Formula & Space group & Theory & Result \\
\hline
K$_4$V$_5$O$_{14}$ & C2 & the learned potential PET-OMATPES, at its own relaxed structure and not DFT's & volume after relaxation with a machine learning potential 16.22 Å^3/atom; formation energy ΔE$_f$ with structures relaxed and evaluated by a machine-learned interatomic potential -2.493 eV atom⁻¹; energy relative to competing phases from a machine-learning potential at its own optimized geometries 27 meV per atom \\
Cs3Co2Fe2O8 & P-4 & r2SCAN+rVV10 & formation energy per atom -1.61 eV atom⁻¹ \\
Tl$_5$InTe$_3$ & P31m & r2SCAN+rVV10 & density ρ 8.25 g/cm³; cohesion energy 2.74 eV atom⁻¹ \\
Cs$_2$RuH$_6$Te & Cm & r2SCAN & volume per atom 22.5 Å^3/atom \\
GdMg$_3$ & Fm-3m & r2SCAN & density ρ 3.87 g/cm³; cohesion energy 2.39 eV atom⁻¹; Fermi-level density of states 0.36 per eV per atom \\
NaCu$_4$S$_4$ & P-3m1 & r2SCAN & density ρ 4.39 g/cm³; ΔE vs. competing phases 49 meV per atom; cohesion energy 3.59 eV atom⁻¹; Fermi-level density of states 0.24 per eV per atom \\
Bi$_2$Mn$_2$Se$_5$ & R-3m & HSE06 & calculated VBM–CBM gap 0.89 eV \\
manganese chromate (MnCrO$_4$) & P2$_1$/c & r2SCAN+U & ΔE vs. competing phases 15 meV per atom \\